Computed values

Task: estimate the ωB97X-D3(BJ) result for the gas-phase abstraction Hf(CH3O)4 + O → Hf(CH3O)3(HCHO) + OH.
Answer: Hirshfeld atomic charge of hafnium in product 1 0.89 e, O-H distance (new bond, second product) 0.98 Å, Mayer bond order between the newly bonded O and H atoms in the second product 0.99 and O Hirshfeld charge (product 2) -0.17 e